Simulation summary

- TaCl3(OSiH3)⁻ formation by gas-phase elimination of atomic Cl from TaCl4(OSiH3)⁻: ωB97M-V//ωB97X-D3(BJ) (remark: not checked against measurements; far from the other functionals; spin-contaminated) D(0 K) 4.43 eV
- the reaction H2O* → OH* + H* on Si/Ti-terminated C54-TiSi2(131) (axes a < b < c): optB88-vdW//rev-vdW-DF2 (remark: the same calculation in rev-vdW-DF2 missed its lab check) energy barrier for the surface reaction from the adsorbed initial state 0.47 eV, apparent activation energy relative to the gas-phase reactant -0.67 eV
- a-InGaZnO4 with OH coverage of 6.9 nm⁻², surface O atom (bonded to Ga and 2 Zn; 2.8 Å below the adsorbate-free surface's top heavy atom) beside intact adsorbed pyridine, surface concentration Γ = 0.86 nm⁻²: HSE06 ΔSCF on r2SCAN+rVV10 geometries (remark: its lab check passed, but had no case like this; one small patch, and a learned potential made the glass; the surface is metastable, as it has a lower form; a bond of the surface opens) binding energy Eb of the oxygen 1s level with respect to the vacuum level of the surface without adsorbates (calibrated to one measured line) 534.69 eV, oxygen 1s core-electron binding energy shift (ΔCEBE) from the same level in the substrate 0.15 eV
- amorphous Al2O3 with 7.2 OH per nm², MoO2Cl2 adsorbed on a full inhibitor layer of dichlorodimethylsilane (bound by SiMe2Cl2 + H* → SiC2H6Cl* + HCl; 3.6 per nm²), less one molecule per cell,, 1.11 nm² cell: transition-state theory on optB88-vdW//r2SCAN+rVV10 (remark: not checked against measurements; one patch of a glass that a learned potential made; the slab has a lower form; with estimated vibrations) activation energy for molecular desorption from the Arrhenius equation at 400 °C 0.65 eV, base-10 logarithm of the rate constant for desorption of the intact molecule in s⁻¹ at 250 °C 10.1, base-10 logarithm of the rate constant for desorption of the intact molecule in s⁻¹ at 400 °C 11.5, base-10 logarithm of the rate constant for desorption of the intact molecule in s⁻¹ at 550 °C 12.4
- oxygen interstitial near the heterointerface of an amorphous Al2O3 film on amorphous InGa3Zn2O8, 0.9 Å into the amorphous InGa3Zn2O8 from interface 2, bonded to 1 Al + 1 In + 1 O at charge +2, bonded to 1 Ga + 1 In + 1 Zn at charge -2: HISS (remark: one site in one model; includes a wider rearrangement of the stack; the defect moves or rebonds away from this site; not converged with the cell's size; its depth differs with its charge; the same calculation in HSE06 missed its lab check) effective electron correlation energy, U_eff, of the defect in charge state 0 1.93 eV, effective electron correlation energy, U_eff, of the defect in charge state -1 -1.54 eV
- isolated neutral Be–Mg diatomic system, lowest electronic state found, positive when Mg carries the partial positive charge: scalar-relativistic r2SCAN dipole moment μ at an interatomic distance of 0.25 Å -2.38 D, dipole moment μ at an interatomic distance of 0.3 Å -1.22 D, dipole moment μ at an interatomic distance of 0.35 Å -1.29 D, dipole moment μ at an interatomic distance of 0.4 Å -1.13 D, dipole moment μ at an interatomic distance of 0.45 Å -0.92 D, dipole moment μ at an interatomic distance of 0.5 Å -0.71 D
- (20-21) twin boundary in MoP with the WC structure: PBEsol (remark: not checked against measurements) σGB (grain boundary energy) 1.544 J m⁻²
- third intermediate in the aqueous cleavage of the Si-O bond of Si(OH)2F-OSiH3 (a cluster model of SiO2) by water (helped by NH4⁺), 3 further explicit waters, etchant at 1 mol/L, associative path; at this point: adduct: B3LYP-D4/C-PCM Si-O bond distance (bond to the leaving group) 1.866 Å